DFT results

* surface reaction RhCl(CO)$_{2}$(ads) + Zn(ads) → Rh(CO)$_{2}$(ads) + ZnCl(ads) on Rh(111): rev-vdW-DF2 (remark: close to its periodic image, so may depend on the cell's size; a lower path, on which other bonds change too, may exist) rhodium-chlorine distance in the activated complex (bond being broken) 3.09 Å, Cl-Zn bond length in the transition state (forming bond) 2.47 Å, transition-state imaginary-mode wavenumber with immobile slab atoms, sign dropped 42 cm⁻¹, net Bader charge on the adsorbate in the activated complex -0.04 e, ΔZPE‡ (forward) -0.01 eV
* *AlH(CH3)2 + *RhCl3 → *AlH(CH3)2Cl + *RhCl2 on the mixed Al/Rh-terminated RhAl(110) surface: rev-vdW-DF2 (remark: the saddle is only one stage's, and another may be higher; DFT didn't follow the whole path) rhodium-chlorine distance in the activated complex (bond being broken) 2.38 Å, Al-Cl bond length in the transition state (forming bond) 3.32 Å, transition-state imaginary-mode wavenumber with immobile slab atoms, sign dropped 62 cm⁻¹, net Bader charge on the adsorbate in the activated complex -1.35 e, ΔZPE‡ (forward) 0.02 eV